Calculated properties

| compound | symmetry | case | method | lowest ω_opt(Γ) (< 0 if imaginary) [cm^-1] |
|---|---|---|---|---|
| Rb₂SrOsO₆ | Fm3̄m, No. 225 | - | r2SCAN meta-GGA | 89.31 |
| MgLaAu₂Zn₂ | P3̄m1, No. 164 | - | vdW-DF2 | 37.45 |
| Ag2CdSnSe4 | I-42m | +4.5% biaxial strain in the (110) plane, other dimensions held | DFT (PBEsol) | 35.04 |
| Rb₄HCl₂Br | P2/m, No. 10 | - | PET-OMAD-S+D3(BJ) (machine-learned potential) | 33.35 |